{"compound": "2H-WS2", "space_group": "P63/mmc", "system": "Cl on S's site next to a vacancy of S, 2H polytype, at the measured lattice, charge -1", "method": "DFT (r2SCAN)", "remark": "such values missed their lab check, which had only other elements", "initial-state W 4f core-level binding energy shift relative to the pristine crystal for an atom 3.7 Å from the defect center [eV]": -0.49}